Simulation summary

## reaction Ru(Me-amd)2(CO)2* + O* → Ru(Me-amd)2(CO)* + CO2* on Ru(10-15) precovered with 5.9 O per nm², 1.69 nm² cell, Me-amd: N,N'-dimethylacetamidinate
harmonic transition-state theory on optB88-vdW//rev-vdW-DF2 results
remark: the same calculation in rev-vdW-DF2 missed its lab check on clean surfaces' barriers; the layer rearranges into a higher form than its reference, and a lower one may exist; the search may have missed a lower arrangement of the layer; the barrier may be too low, as DFT didn't follow the whole path; DFT didn't follow the whole path; may be too fast, as any rise to the separated fragments isn't counted
log10 of the forward rate constant in s⁻¹ (200 °C, per site at unit coverages): -5.0
log10 of the forward rate constant in s⁻¹ (300 °C, per site at unit coverages): -1.9
log10 of the forward rate constant in s⁻¹ (400 °C, per site at unit coverages): 0.2

## shorted capacitor of tetragonal (P4mm) BaTiO3 (001) on SrO-ended SrRuO3(001) and under TiN(001), 17 cation planes thick, ending in TiO2, cubic perovskite SrRuO3 and rock-salt TiN strained to fit the film, abrupt single-domain model, polarized away from the top interface, at the interface that the polarization points toward
r2SCAN+rVV10 results
remark: not checked against measurements; the top electrode is strained by up to 6.1%
distance from the film's outermost cations to the electrode's first plane: 1.87 Å
buckling of the electrode's first plane: 0.13 Å
Bader charge of the nearer half of the electrode: 0.19 e/nm²
mean Bader charge of the film's outermost O: -1.32 e
greatest height of the film's O beyond its outermost cations: -0.10 Å

## W(110) (clean surface), Si atom (bonded to N and 3 C) of intact adsorbed SiMe3(NEt2), adsorbed at a surface density of 0.88 × 10¹⁴ per cm²
r2SCAN ΔSCF on r2SCAN+rVV10 geometries results
remark: not checked against measurements; the hole is probably overscreened in this small cell
core-level Si 2p3/2 binding-energy shift (relative to Si bonded to N and 3 C in gaseous SiMe3(NEt2), after adding the adsorbate-free surface's work function): 0.43 eV
final-state (screening) part of the Si 2p3/2 shift (relative to Si bonded to N and 3 C in gaseous SiMe3(NEt2), after adding the adsorbate-free surface's work function): -1.78 eV

## (101) surface of α-cristobalite SiO2 with 4.9 Q³ silanols/nm², band of the Si-O stretch of O bonded to Hf and Si (mixed with the Hf-O stretch of O bonded to Hf and Si; one mode per cell) at the reacting site after the step O-H* + HfCp2Cl2 → O-Hf(C5H5)2Cl* + HCl, lateral cell size 1.6 nm²
r2SCAN+rVV10 results
remark: such values missed their lab check in r2SCAN+rVV10; the product may have lower forms
harmonic wavenumber: 1046 cm-1
harmonic wavenumber with D in place of H: 1045 cm-1